Simulation summary

[r2SCAN+rVV10] glassy S-Ge (27 at.% Ge, balance S) (remark: a learned potential made the glass; its conductivities tend to be high): Cahill-Pohl lower limit to the thermal conductivity at 300 K = 0.29 W/mK, high-temperature minimum thermal conductivity (Cahill model) = 0.30 W/mK, longitudinal sound velocity = 2.36 km/s, shear wave velocity = 1.33 km/s
[r2SCAN+rVV10] glassy lead aluminum bismuth tellurium oxide (Pb0.26Al0.17Bi0.12Te0.45O1.595) (remark: a learned potential made the glass): Cahill-Pohl lower limit to the thermal conductivity at 300 K = 0.48 W/mK, high-temperature minimum thermal conductivity (Cahill model) = 0.50 W/mK, longitudinal sound velocity = 2.78 km/s, shear wave velocity = 1.54 km/s
[r2SCAN+rVV10] glassy IGO (In:Ga = 95:5) (remark: a learned potential made the glass): Cahill-Pohl lower limit to the thermal conductivity at 300 K = 0.86 W/mK, high-temperature minimum thermal conductivity (Cahill model) = 0.94 W/mK, longitudinal sound velocity = 4.81 km/s, shear wave velocity = 2.40 km/s
[r2SCAN+rVV10] amorphous Ge25Sb14Ga6Se55 (remark: a learned potential made the glass; its conductivities tend to be high): Cahill-Pohl lower limit to the thermal conductivity at 300 K = 0.31 W/mK, high-temperature minimum thermal conductivity (Cahill model) = 0.32 W/mK, longitudinal sound velocity = 2.55 km/s, shear wave velocity = 1.39 km/s
[r2SCAN+rVV10] glassy silicon aluminum titanium oxide (Si0.5Al0.25Ti0.25O1.875) (remark: a learned potential made the glass): Cahill-Pohl lower limit to the thermal conductivity at 300 K = 1.1 W/mK, high-temperature minimum thermal conductivity (Cahill model) = 1.2 W/mK, longitudinal sound velocity = 5.77 km/s, shear wave velocity = 3.36 km/s
[r2SCAN+rVV10] glassy Si-Ba-O (cation ratio Si:Ba = 95:5) (remark: a learned potential made the glass): Cahill-Pohl lower limit to the thermal conductivity at 300 K = 1.0 W/mK, high-temperature minimum thermal conductivity (Cahill model) = 1.2 W/mK, longitudinal sound velocity = 5.64 km/s, shear wave velocity = 3.40 km/s
[r2SCAN+rVV10] glassy zinc aluminum oxide (Zn0.73Al0.27O1.135) (remark: a learned potential made the glass): Cahill-Pohl lower limit to the thermal conductivity at 300 K = 1.0 W/mK, high-temperature minimum thermal conductivity (Cahill model) = 1.1 W/mK, longitudinal sound velocity = 5.48 km/s, shear wave velocity = 2.70 km/s
[r2SCAN+rVV10] glassy Hf26.4Sc14.2O29.7N29.7 (remark: a learned potential made the glass): Cahill-Pohl lower limit to the thermal conductivity at 300 K = 0.98 W/mK, high-temperature minimum thermal conductivity (Cahill model) = 1.1 W/mK, longitudinal sound velocity = 5.31 km/s, shear wave velocity = 2.81 km/s
[r2SCAN+rVV10] glassy Al29.1Si10.2O54N6.7 (remark: a learned potential made the glass): Cahill-Pohl lower limit to the thermal conductivity at 300 K = 1.4 W/mK, high-temperature minimum thermal conductivity (Cahill model) = 1.8 W/mK, longitudinal sound velocity = 7.89 km/s, shear wave velocity = 4.38 km/s
[r2SCAN+rVV10] glassy aluminum tin indium oxide (Al0.4Sn0.4In0.2O1.7) (remark: a learned potential made the glass): Cahill-Pohl lower limit to the thermal conductivity at 300 K = 1.1 W/mK, high-temperature minimum thermal conductivity (Cahill model) = 1.3 W/mK, longitudinal sound velocity = 5.91 km/s, shear wave velocity = 3.08 km/s
[r2SCAN+rVV10] glassy Si:H (18 at.% H, ρ = 2.229 g/cm³) (remark: a learned potential made the glass): Cahill-Pohl lower limit to the thermal conductivity at 300 K = 1.1 W/mK, high-temperature minimum thermal conductivity (Cahill model) = 1.3 W/mK, longitudinal sound velocity = 7.44 km/s, shear wave velocity = 4.26 km/s
[r2SCAN+rVV10] glassy Te-In-S-Se (12 at.% In, 11 at.% S and 6 at.% Se, balance Te) (remark: a learned potential made the glass; the alloy has partly unmixed; its conductivities tend to be high): Cahill-Pohl lower limit to the thermal conductivity at 300 K = 0.25 W/mK, high-temperature minimum thermal conductivity (Cahill model) = 0.26 W/mK, longitudinal sound velocity = 2.32 km/s, shear wave velocity = 1.24 km/s
[r2SCAN+rVV10] glassy Si0.2B0.435N0.365:H (15 at.% H, ρ = 2.636 g/cm³) (remark: a learned potential made the glass): Cahill-Pohl lower limit to the thermal conductivity at 300 K = 1.8 W/mK, high-temperature minimum thermal conductivity (Cahill model) = 3.1 W/mK, longitudinal sound velocity = 10.7 km/s, shear wave velocity = 6.19 km/s
[r2SCAN+rVV10] glassy IWO (In:W = 87:13) (remark: a learned potential made the glass): Cahill-Pohl lower limit to the thermal conductivity at 300 K = 0.83 W/mK, high-temperature minimum thermal conductivity (Cahill model) = 0.91 W/mK, longitudinal sound velocity = 4.60 km/s, shear wave velocity = 2.32 km/s
[r2SCAN+rVV10] glassy ZTO (Sn:Zn = 77:23) (remark: a learned potential made the glass): Cahill-Pohl lower limit to the thermal conductivity at 300 K = 0.96 W/mK, high-temperature minimum thermal conductivity (Cahill model) = 1.1 W/mK, longitudinal sound velocity = 5.21 km/s, shear wave velocity = 2.68 km/s
[r2SCAN+rVV10] glassy zirconium titanium bismuth oxide (Zr0.65Ti0.22Bi0.13O1.935) (remark: a learned potential made the glass): Cahill-Pohl lower limit to the thermal conductivity at 300 K = 1.0 W/mK, high-temperature minimum thermal conductivity (Cahill model) = 1.1 W/mK, longitudinal sound velocity = 5.53 km/s, shear wave velocity = 2.82 km/s